According to r²SCAN+rVV10, acetylacetone (enol) adsorbed on aminated monoclinic HfO2(001), with 3.8 bridging NH2 and 3.8 bridging OH per nm² (non-dissociative adsorption, θ = 0.95 nm⁻²) (remark: the surface is metastable, as it has a lower form; at best metastable, as a reacted form is lower in r2SCAN+rVV10) has a shortest bond from adsorbate O to surface Hf of 2.47 angstrom, a shortest H···N hydrogen-bond distance (adsorbate O-H donor) of 2.26 angstrom and a largest O-H bond length change upon adsorption of -0.041 angstrom.